Computed values

F/AlN(0001) at θ = 0.75 F per surface Al, surface Al atom (bonded to 3 N, and to Cl of the adsorbate; 1.7 Å below the adsorbate-free surface's top heavy atom; one of 2 alike) beside intact adsorbed TiCl4, 1.00 nm⁻² coverage by HSE06 ΔSCF on r2SCAN+rVV10 geometries (remark: its lab check passed, but had no case like this; the slab has an unscreened polarization field; the slab's own field lowers the top's lines by roughly 0.55 eV against the substrate's; a bond of the surface opens) -> Al 2p3/2 BE shift from the substrate signal 0.28 eV
amorphous CaMgSi2O6 with one added La atom, charge state q = +1, lowest-energy site per supercell, averaged over supercells by DFT (r2SCAN) (remark: this method missed its lab check; a learned potential made the glass) -> separation of the lanthanum atom from its closest neighbor 2.25 angstrom
2×1-reconstructed Ge(001), otherwise H-terminated, reaction CH3* + H* → CH4(g) (recombinative desorption) at the two atoms of one dimer (Ge-CH3 and Sn-H), periodic surface cell, 2.56 nm² by HSE06-D3(BJ)//r2SCAN+rVV10 with a ωB97M-V cluster correction (remark: r2SCAN+rVV10 missed its lab check on barriers; the surface rearranged as it relaxed) -> activation energy 2.35 eV, ΔE‡_rev (adsorbed products) 1.76 eV
tetragonal rutile tin(IV) oxide, N_O–Sb_Sn pair, lowest-energy structure taken separately for each charge by DD-r2SCAN (remark: the supercell may bias an open shell's anisotropy; not checked against measurements) -> lowest principal elastic dipole moment at charge +1 and E_F = E_v (positive sign: defect expands the lattice) -4.2 eV, intermediate principal value of the elastic dipole tensor (positive = expansive) for charge state +1, Fermi level at the VBM 0.1 eV, P_1 in the +1 charge state for E_F = E_v (elastic dipole principal values ordered P_1 ≥ P_2 ≥ P_3, positive for dilatation of the crystal) 3.8 eV
gas-phase dissociative ionization e⁻ + NiMe2(tmeda) → NiMe2 + tmeda⁺ + 2 e⁻, tmeda: tetramethylethylenediamine by ωB97M-V//ωB97X-D3(BJ) (remark: not checked against measurements; a ground state's spin is unsure) -> E_th (thermochemical, 0 K) 8.92 eV
amorphous 5:1:6 indium-gallium-zinc oxide, O atom (bonded to 3 In and 1 Zn; 2.90 Å from the defect) at interstitial H (charge -1; as a hydroxyl; nearest metals Zn at 2.3 Å, Zn at 2.6 Å, In at 2.7 Å, In at 2.9 Å and In at 2.9 Å) by DFT (r2SCAN) (remark: not checked against measurements; a learned potential made the glass; it may ionize in a larger cell; metals trap two of the electrons, and in HSE06 such forms are almost never as stable as charge +1; includes a lasting rearrangement of the glass; without the cell's charged background, about 0.2 eV higher per unit of positive charge; with the core hole its sign may differ) -> initial-state O 1s core-level binding energy shift relative to the O average in the defect-free film 0.16 eV, O 1s BE shift (initial state only, same atom, defective minus pristine) -0.08 eV
five-coordinate site of α-AlF3(01-12), top Al atom (originally bonded to 5 F) carrying 1 dmae (the surface has 1 F fewer; dmae = 2-dimethylaminoethoxide), 1.92 nm^2 surface supercell by r2SCAN+rVV10 -> Bader net atomic charge (NAC) of Al 2.63 e, total Bader charge of the ligands -0.78 e, outward atomic displacement of Al 0.45 angstrom, shortest bond distance from the Al atom to the surface 1.79 angstrom, number of bonds anchoring the aluminum atom to the surface that remain 4
reaction of MoClF3 with HF to form MoF4 and HCl in the gas phase by r2SCAN-D4//ωB97X-D3(BJ) (remark: the same calculation in ωB97M-V missed its lab check on transition metals' reaction enthalpies) -> reaction enthalpy ΔH_r (298 K) 15.8 kJ mol⁻¹
single Mo adatom at a B step (with a triangular microfacet) of fcc Co(111) by RPBE (remark: the same calculation in r2SCAN+rVV10 missed its lab check on metal adatoms; functionals disagree on its spin; one such structure, met by chance) -> adsorption energy from the free atom, once it has entered or rearranged the surface -4.109 eV
a-Ga-Zn-O (Ga:Zn = 1:2) containing an F_i defect, averaged over sites, E_F = CBM, ½F2 reference by HISS (remark: a learned potential made the glass; not checked against measurements) -> ΔE_f (charge -1) -4.21 eV
lone Al ad-atom on Cu(110) by r2SCAN+rVV10 -> shortest interatomic distance to Cu at the top of the lowest hopping barrier 2.31 angstrom, adatom height at the transition state of the easiest hop, relative to the clean surface's outermost atom 1.13 angstrom, q_Bader(TS), lowest-barrier hop 1.10 e, size of the adatom's Hirshfeld spin moment at the activated state of the easiest hop 0.00 Bohr magnetons
aqueous species TaO(C6H5O7)(OH)2²⁻, distorted octahedral, singlet, ligand bound by 1 alcohol O and 2 carboxyl O, protonated at carboxyl O; ligand, in any protonation state: citrate by ωB97M-V/SMD//B3LYP-D4 with no outer waters -> Wiberg index of the Ta–O_alc bond to the ligand 0.58, lowest Ta–O(carboxyl) Wiberg bond index 0.28, highest Wiberg bond index for coordination of the ligand's carboxyl oxygen to tantalum 0.42, Ta–oxo Wiberg bond index 1.64, smallest Ta–O(hydroxide) Wiberg bond index (WBI) 0.80, highest Wiberg bond index (WBI) between Ta and a hydroxide ligand 0.81
a 4-atom Re cluster on bare GaAs(110), lowest form found, unreacted with the surface by r2SCAN+rVV10 (remark: this method missed its lab check; may include a change of the surface itself; rests on an intact structure that is metastable against reacting with the surface; the flat form isn't level) -> energy per atom to break the cluster up completely into isolated adatoms on the surface 1.35 eV, energy per atom relative to the bulk metal 2.78 eV, per-atom atomization energy of the supported cluster, to free atoms and the bare surface 5.18 eV, dissociation energy into adsorbed 2-atom and 2-atom clusters 2.72 eV
a single Pd adatom on Ir(100) by DFT-PBEsol (remark: the same calculation in r2SCAN+rVV10 missed its lab check on metal adatoms) -> atomic adsorption energy with respect to the isolated atom (negative means binding) -4.726 eV
diamond (carbon), W_C, W relaxes away from the ideal site, net defect charge +2, phonon scattering by carriers not included by HSE06 (partly with r2SCAN force constants) + T-matrix and Boltzmann transport (remark: the same calculation in r2SCAN missed its lab check on dopants that give free carriers; from a small supercell, whose images affect the defect strongly) -> κ_ph (T = 300 K, n_def = 1 × 10¹⁷ cm⁻³) 2550 W/m·K, lattice thermal conductivity (LTC) with 1 × 10^18 defects/cm^3 at T = 300 K 2260 W/m·K, phononic thermal conductivity at 300 K with 1 × 10¹⁹ defects per cubic centimetre 1300 W/m·K, lattice heat conductivity for 1 × 10²⁰ defects per cubic centimetre at 300 K 353 W/m·K
amorphous In-Ga oxide (In:Ga = 1:5), O atom (bonded to 3 Ga at 1.87 to 2.00 Å), defect-free, quenched sample 3 by LAK on r2SCAN geometries (remark: such values missed their lab check; a learned potential made the glass) -> electric quadrupole coupling constant C_Q of the O-17 nucleus 4.90 MHz
a-SiO2 with surface Si–CH3 groups (4.1 nm⁻²), one impact of a neutral 35 eV Ar atom, θ_i = 0°, aim point 0.1 Å off the centre of the largest gap between the top atoms, impact parameters 1.83 Å to O (1.7 Å below the top) and 1.53 Å to O (2.5 Å below the top), T = 0 K, depth zero at the host's topmost atom and positive inward by r2SCAN molecular dynamics (remark: the total energy wasn't well conserved; one trajectory, not a mean; a learned potential made the glass) -> kinetic energy of the substrate at t = 1 fs 0.00 eV, kinetic energy of the substrate at t = 6 fs 0.00 eV, kinetic energy of the substrate at t = 11 fs 0.01 eV, kinetic energy of the substrate at t = 16 fs 0.03 eV, kinetic energy of the substrate at t = 21.1 fs 0.20 eV, kinetic energy of the substrate at t = 26.3 fs 0.97 eV
the reaction 6 AlH3(N(CH3)3)(g) + 1/3 Ru3(CO)12(g) → RuAl6(s) + 6 N(CH3)3(g) + 4 CO(g) + 9 H2(g) by ωB97M(2) with measured sublimation enthalpies and rev-vdW-DF2's formation energy of the solid (remark: the same calculation in ωB97M-V missed its lab check) -> heat of reaction at 298 K (ΔH) 1.32 eV
gaseous SiMe2(OEt)2, name: diethoxydimethylsilane by binary-encounter-Bethe (BEB) theory on G0W0 levels//ωB97X-D3(BJ) (remark: not checked against measurements) -> peak position of the electron-impact ionization cross section 76 eV
rutile titanium(IV) oxide (No. 136), Mn_Ti, net magnetization 4 μB (q = -1), 5 μB (q = -2) by HISS (remark: depends on the cell's size; such values missed their lab check) -> vertical excitation energy from the defect level to the CBM, initial charge state -2 2.88 eV
Ga-Zn-O in the amorphous phase (Ga:Zn at. ratio 5:1), Ga atom (bonded to 4 O; 3.05 Å from the defect) at two interstitial H from a split H2 (charge 0; as one H on metal and a hydroxyl; the metals nearest to either H are Ga at 1.6 Å, Ga at 2.4 Å, Ga at 2.5 Å, Zn at 2.8 Å and Ga at 3.0 Å) by LAK on r2SCAN geometries (remark: such values missed their lab check; a learned potential made the glass) -> quadrupole interaction constant C_Q of the ⁷¹Ga nucleus 13.7 MHz
N2O(ads) → N2(ads) + O(ads) on Ru(0001) at a PhEt precoverage of 1.3 nm⁻², 1.59 nm² cell, PhEt: ethylbenzene by rev-vdW-DF2 (remark: this method missed its lab check on clean surfaces' barriers) -> activation barrier relative to the adsorbed reactant 0.15 eV, reverse E_a relative to isolated adsorbed products 2.79 eV, TS energy vs. gas-phase reactant -1.30 eV
(010) 180° DW in polar Pca21-phase Hf0.5Zr0.5O2, with the tetragonal pattern reversed and the polar layers in register, which is locally Pbca, cations ordered in planes that alternate along a by HSE06 on r2SCAN+rVV10 geometries (remark: not checked against measurements) -> domain-wall energy -12 mJ/m²
In-Zn-O in the amorphous phase (In:Zn at. ratio 2:1), In atom (bonded to 5 O; to 6 O without the defect; 2.06 Å from the defect) at an O vacancy (charge +2; the missing O was bonded to 4 In; nearest metals In at 2.1 Å, In at 2.3 Å, In at 2.5 Å, In at 2.6 Å and In at 3.3 Å) by LAK on r2SCAN geometries (remark: such values missed their lab check, which had only other elements; a learned potential made the glass) -> quadrupole coupling constant C_Q of ¹¹⁵In 163 MHz